DFT results

Pr3Si2O8Cl (C2/c)
functional: r²SCAN
Pr 5d electron count per atom (filled states): 1.1
praseodymium 5d band centre (filled states only, valence band top at zero): -2.39 eV
Si 3p electron count per atom (filled states): 0.8
silicon 3p band centre (filled states only, valence band top at zero): -3.53 eV
O 2p electron count per atom (filled states): 5.0
oxygen 2p band centre (filled states only, valence band top at zero): -1.92 eV

La3Pt4Au2 (C2/m)
functional: r²SCAN
interband ε_2 at 3 eV: 16
interband ε_2 at 5 eV: 7.4

Ba2AlGe3 (Pmm2)
functional: r²SCAN
heat of formation: -0.55 eV atom⁻¹

Pa3PuO8 (Pm-3m)
functional: r²SCAN+U
real part of the dielectric constant at a wavelength of 633 nm: 3.3
imaginary part of the dielectric function at 633 nm: 1.7